Computed values

| Crystal | Space group | System | Theory | Remark | Result | experiment |
|---|---|---|---|---|---|---|
| CuBi2InSe5 | P3m1 | - | HSEsol | doubtful: the step to a band edge, which was taken from another method's bands, may not hold here | calculated E_g^dir 0.521 eV | - |
| ZnVO2S | P4/mmm | - | DFT (LDA) | - | near-Fermi-level density of states (DOS, window half-width ≈ 0.2 eV) 0.455 states/eV per atom; maximum local spin moment 0.298 μ_B | - |
| Pt3PdGeSi3 | Pm | +0.5% biaxial strain in the (010) plane | DFT (r2SCAN) | - | near-Fermi-level density of states (DOS, window half-width ≈ 0.2 eV) 0.237 states/eV per atom; energy difference ΔE with respect to the unstrained lattice 0.522 meV atom⁻¹; ⟨σ_∥⟩ (tension positive) 1.127 GPa | - |
| ordered Ti0.5Zr0.5O2 | R-3m | - | PW91 | doubtful: it includes the strain energy of another functional's geometry | E_form -3.09 eV/atom | ZrTiO4 (Pbcn): formation enthalpy = -2024.1 kJ/mol (298 K) |
| HgZnSSe | R3m | -1% uniaxial strain along [0001] | DFT (r2SCAN) | - | calculated E_g^dir 0.749 eV | - |
| NaLiLa2Hf4O12 | P1 | on the lattice of NaLiLa2Ti4O12 | hybrid DFT (HSE06) | - | calculated band gap E_g 5.18 eV | - |
| zinc blende AgI | - | +3% biaxial strain in the (001) plane, other dimensions held | PBE+D4 | - | calculated band gap E_g 1.32 eV | unstrained AgI (zincblende, F-43m): band gap = 2.8 eV |
| NaAgNb2O6 | R3 | - | DFT-PBEsol | doubtful | harmonic mean of the directional hole effective masses 2.007 m_0 | - |
| RbBiO2 | R-3m | - | SevenNet-l3i5 (machine-learned potential) | - | G_H 31.08 GPa; polycrystalline Young's modulus (Hill) 80.27 GPa; elastic constant C11 124.5 GPa; elastic constant C12 45.34 GPa; elastic constant C13 36.37 GPa; elastic constant C33 97.61 GPa | - |
| BP | R-3m | - | PBE+D3(BJ) | - | elastic constant C33 415.5 GPa; elastic constant C44 145.1 GPa | - |
| HfZrSnS6 | - | sheet, +2.4% biaxial strain in its plane | DFT-PBE | - | EA 5.99 eV | - |
| NbWS3Se | P3m1 | - | DFT (r2SCAN) | - | calculated band gap E_g 0.00 eV | - |
| AlNbO4 | P21 | - | PBEsol+U | - | calculated band gap E_g 2.47 eV | - |
| TiPtIr2Si4 | Pm | +1.5% uniaxial strain along [001] | DFT-PBEsol | - | lattice constant a 5.417 Å; cell length b 3.527 Å; lattice constant c 6.203 Å; crystal density 10.37 g/cm^3; avg. NN distance r_NN 2.427 Å; smallest first-neighbour distance of iridium 2.362 Å | - |
| In2GaAlSe6 | Cm | - | SevenNet-0 (machine-learned potential) | - | lowest q = 0 optical phonon frequency ν_opt (minus sign if imaginary) 34.80 1/cm | - |
| ordered In0.875Al0.125Sb0.875As0.125 | Pm | - | DFT (r2SCAN) | - | calculated band gap E_g 0.00 eV | - |
| ordered ZnS0.5Te0.5 | R3m | +1.5% uniaxial strain along [0001] | Stillinger-Weber (force field) | - | energy difference ΔE with respect to the unstrained lattice 1.626 meV atom⁻¹; uniaxial stress (+ tensile, − compressive) 1.425 GPa | - |
| ordered W0.25Mo0.75S2 | Pmm2 | -1% biaxial strain in the (010) plane | HSE06@PBE | - | calculated E_g^dir 1.926 eV | - |
| TiMo3S8 | Imm2 | - | PBE+D3(BJ) | - | crystal density 4.714 g/cm^3; avg. NN distance r_NN 2.396 Å; lattice constant a 3.172 Å; cell length b 23.78 Å; lattice constant c 5.532 Å; average of the 6 shortest interatomic distances from the Ti site 2.407 Å | - |
| AuIn3 | Immm | - | DFT-PBEsol | doubtful | mean magnitude of the group velocity on the Fermi surface 11.30 10⁵ m/s | - |
| SrCeCuO4 | I4mm | at 5 GPa | DFT-PBE | - | relative volume change -3.918 % | - |
| ordered InTe0.5Se0.5 | P4/mmm | - | DFT (LDA) | - | elastic constant C44 4.02 GPa; polycrystalline Poisson's ratio ν (Hill average) 0.414; v_L (polycrystal) 2.953 km s⁻¹; isotropic aggregate V_S 1.129 km s⁻¹; elastic-constant Debye temperature T_D 130.8 K | - |
| GeSb2Se2Te2 | - | sheet, +2% uniaxial strain in its plane, at right angles to a shortest lattice vector | HSE06@PBE | doubtful | valence band maximum below the vacuum level 4.73 eV | - |
| CoMg | P-6m2 | - | DFT-PBE | - | magnetic moment 0.65 Bohr magnetons per atom | - |
| Mo2C | Fd-3m | - | DFT-PBE | doubtful: it includes the strain energy of another functional's geometry | E_form -0.08 eV/atom | Mo2C (phase not stated): formation enthalpy = -10.9 kcal/mol (298 K) |
| NaInS2 | R-3m | +1.2% biaxial strain in the (0001) plane | DFT (LDA) | - | energy difference ΔE with respect to the unstrained lattice 2.411 meV atom⁻¹; ⟨σ_∥⟩ (tension positive) 1.567 GPa | - |
| Zn4SeO7 | F-43m | - | DFT (LDA) | - | E_form -1.27 eV/atom | - |
| Se | P3121 | +4.5% biaxial strain in the (0001) plane | PBE+D3(BJ) | without LO-TO splitting | highest Γ-point phonon frequency 212 1/cm | unstrained Se (trigonal selenium, P3121): highest zone-centre phonon = 237 cm⁻¹ (single crystal, A1, Raman) |
| Sb2CoAlO6 | Pmm2 | - | rev-vdW-DF2 | - | crystal density 5.753 g/cm^3; avg. NN distance r_NN 1.906 Å; lattice constant a 3.622 Å; cell length b 7.241 Å; lattice constant c 4.681 Å; average of the 4 shortest interatomic distances from the Sb site 2.210 Å | - |
| CuAu-I ordered In0.5Ga0.5As | - | +3% uniaxial strain along [110], other dimensions held | AM05 | - | lowest q = 0 optical phonon frequency ν_opt (minus sign if imaginary) 62.86 1/cm | - |
| η-Cu2In | P63/mmc | at 2.5 GPa | optB88-vdW | - | near-Fermi-level density of states (DOS, window half-width ≈ 0.2 eV) 0.195 states/eV per atom | - |
| Zr8O13 | R-3 | - | vdW-DF2 | - | E_form -3.47 eV/atom | - |